Crystal  Space group  System  Functional  Remark  Result
the reaction CH3CH(CH3)OH* → CH3CH(CH2)OH* + H* on Rh(111) precovered with 1.9 acac per nm²  -  1.57 nm² cell, acac: acetylacetonate  harmonic transition-state theory on RPBE//rev-vdW-DF2  may be too fast, as any rise to the separated fragments isn't counted; the reactant is unbound in this method, so this means little  log10 of the forward rate coefficient in s⁻¹ at 200 °C 3.9; log10 of the forward rate coefficient in s⁻¹ at 300 °C 5.4; log10 of the forward rate coefficient in s⁻¹ at 400 °C 6.5
InGaZnO4 (R3m) with As on 11.1% of the Zn sites (1.4×10²¹ cm⁻³)  -  crystal with Ga and Zn in separate layers, periodic array of neutral dopants, at the undoped r2SCAN lattice, site symmetry 1, no spin-orbit coupling  TASK on r2SCAN geometries  not checked against measurements; another form is close in energy, and other methods may prefer it  doped-to-undoped band velocity ratio at the Fermi surface, corrected for supercell band folding 0.95; unfolded spectral weight at the Fermi level 88 %; proportion of the band's wavefunction weight on As sites at E = E_F 1.5 %; site-projected band weight at the Fermi surface (replaced atom, before doping) 0.8 %
an O vacancy with added 2 F near the interface of amorphous HfO2 on amorphous SiO2  -  5.5 Å into the amorphous HfO2 from interface 1  HSE06  one site in one model; not checked against measurements  binding energy of 2 F atoms relative to separate interstitials 4.7 Å into amorphous HfO2 (positive if bound), Fermi level at the amorphous HfO2 conduction-band edge -0.70 eV
amorphous In-Ga-O with In:Ga = 1:5  -  H atom (neighbours Ga at 1.57 Å (which has 3 O), Ga at 2.03 Å (3 O); nearest O at 2.50 and 2.59 Å) at an O vacancy holding one H (charge -1; as H on metal; the missing O was bonded to 3 Ga; nearest metals Ga at 1.4 Å, Ga at 1.9 Å, Ga at 2.0 Å, Ga at 3.2 Å and Ga at 3.5 Å)  LAK on r2SCAN geometries  such values missed their lab check, which had only other elements; a learned potential made the glass; metals trap two of the electrons, and in HSE06 such forms are almost never as stable as charge +1  C_Q (e²qQ/h) of ²H 0.073 MHz; EFG asymmetry parameter η 0.36
interstitial Zn near the a-SiO2/a-InGaZnO4 interface (model 2)  -  0.7 Å from interface 1 in a-SiO2, bonded to 4 O for q = +2 and to 4 O for q = 0  HSE06  one site in one model; one charge is only metastable; includes a wider rearrangement of the stack; not converged with the cell's size; this method missed its lab check  (+2/+1) charge transition level above the a-InGaZnO4 VBM 2.75 eV; trap level (+2/+1) below E_C of a-InGaZnO4 -0.13 eV; (+2/+1) charge transition level above the a-SiO2 VBM 4.19 eV; trap level (+2/+1) below E_C of a-SiO2 3.29 eV
4H-SiC  P63mc  Ag on Si's site, 4H polytype, charge 0, spin 3/2, on the hexagonal site of Si, about C3v symmetry, nucleus: Si with 4 C at 1.88 to 1.89 Å, 6.18 Å from the atom with the most spin, mean of 3 alike  HSE06  the isotropic part lacks core polarization  smallest-magnitude principal value of the ²⁹Si hyperfine tensor -0.51 MHz; middle principal silicon-29 HFC value by magnitude -0.55 MHz; ²⁹Si HF tensor principal value A_ii (largest in magnitude) -1.44 MHz
Ni_i in amorphous Ta3N5  -  q = +2, E_F = E_g/2 above the VBM, average of the lowest-energy sites of all cells  HSE06 on r2SCAN geometries  not checked against measurements; a learned potential made the glass  solution energy (atomic Ni reference) -4.82 eV
amorphous In-Ga-Zn oxide (In:Ga:Zn = 1:2:1)  -  O atom (neighbours Ga at 1.87 Å (which has 5 O), Ga at 1.88 Å (3 O), In at 2.08 Å (5 O); 2.57 Å from the defect) at an O vacancy (charge 0; the missing O was bonded to 1 In and 2 Ga; nearest metals Ga at 1.6 Å, Ga at 1.6 Å, In at 2.9 Å, Ga at 3.1 Å and Zn at 3.1 Å)  HSE06 ΔSCF on r2SCAN geometries  not checked against measurements; a learned potential made the glass  E_B(O 1s) − ⟨E_B(O 1s, defect-free film)⟩ -0.08 eV
atomic O adsorbed on Ru(10-15) precovered with 2.2 tmm per nm²  -  1.35 nm² cell, tmm: trimethylenemethane  optB88-vdW//rev-vdW-DF2  the same calculation in rev-vdW-DF2 missed its lab check on clean surfaces; the layer rearranges into a lower form than its reference; the search may have missed a lower arrangement of the layer  ΔE_form (ref. H2O(g) and H2(g)) -0.92 eV; ΔΔE_ads vs. clean surface (positive = weaker binding) -0.09 eV
beta-Ga2O3  C2/m  Al on Ga's site next to Fe on Ga's site, charge +1, spin 2, on the Ga site with 6 O at a mean 2.00 Å and the Ga site with 6 O at a mean 2.00 Å, about C1 symmetry  r2SCAN on HSE06 geometries  the ground state is unsure  total net spin on aluminum atoms 0.00 electrons; total net spin on iron atoms 3.45 electrons; total net spin on gallium atoms 0.04 electrons; total net spin on oxygen atoms 0.51 electrons
the aqueous cleavage of the In-O bond of In(OH)2(H2O)-OIn(OH)2(H2O) (a cluster model of In2O3) by acetic acid  -  3 further explicit waters, etchant at 1 mol/L, a path on which the metal first binds the new group  r2SCAN-D4/SMD//B3LYP-D4  this method missed its lab check; the change with temperature is unreliable; the metal has fewer neighbors than in many solids, so may react far more easily than its film; the metal may hold too few waters; ωB97M-V's barriers on metals are below measured ones; forms with a further bridge, which can be much lower, were left out  log10 of the Eyring rate constant per bond (s⁻¹) at 80 °C and 1 M etchant 6.7
amorphous Ga-Zn-O with Ga:Zn = 1:1  -  Ga atom (neighbours O at 1.80, 1.87 and 1.94 Å; H at 1.61 Å; nearest metal Ga at 3.19 Å; 1.61 Å from the defect) at an O vacancy holding two H (charge +2; as one H on metal and a hydroxyl; the missing O was bonded to 2 Ga and 1 Zn; nearest metals Ga at 1.8 Å, Zn at 2.2 Å, Ga at 2.9 Å, Zn at 3.1 Å and Ga at 3.2 Å)  HSE06 ΔSCF on r2SCAN geometries  not checked against measurements; a learned potential made the glass; without the cell's charged background, about 0.2 eV higher per unit of positive charge  E_B(Ga 2p) − ⟨E_B(Ga 2p, defect-free film)⟩ 0.51 eV
manganese at the coincidence-lattice interface between Ru(0001) and the N-terminated (0001) face of WC-type TaN  -  substitution at the most compressed Ru site, coverage one solute per 1.01 nm², 16 and 13 surface cells matched, relative rotation 13.9°, TaN strained 2.2% and 2.2%  r2SCAN  not checked against measurements; an idealized interface, with no sites tried inside the TaN  energy change on moving the solute from a substitutional site in bulk Ru to the segregation site -0.98 eV
amorphous indium gallium zinc oxide with an atomic ratio of In:Ga:Zn = 5:1:3  -  O atom (neighbours Ga at 1.88 Å (which has 4 O), Zn at 2.06 Å (4 O), Zn at 2.12 Å (5 O), In at 2.25 Å (6 O)), undefected host, quenched structure no. 6  HSE06 ΔSCF on r2SCAN geometries  not checked against measurements; a learned potential made the glass  E_B(O 1s) − ⟨E_B(O 1s, defect-free film)⟩ 0.30 eV
zinc-blende ZnS  F-43m, #216  hydrogen–aluminum defect pair (H_{i}–Al_{Zn}), charge 0, C3v symmetry, local vibrational mode: the 3rd highest of 5, 2-fold degenerate  PBEsol at r2SCAN's lattice  -  harmonic vibrational frequency (64-site supercell, single k-point) 406 cm^-1
non-crystalline HfO2 layer over a non-crystalline InGaZn4O7 underlayer  -  Ga atom (bonded to 3 O at 1.76 to 1.80 Å; 1.8 Å from the defect's centre; 2.7 Å into the amorphous InGaZn4O7 from the interface) at an O vacancy (charge +2; 2.0 Å into the amorphous InGaZn4O7 from the interface) in a stack  HSE06 ΔSCF  atoms' shifts narrowly missed their lab check; one small model of the interface; includes a wider rearrangement of the stack; atoms move off their sites  ΔE_B(Ga 2p) referenced to the average line position inside the a-InGaZn4O7 layer without the defect 0.71 eV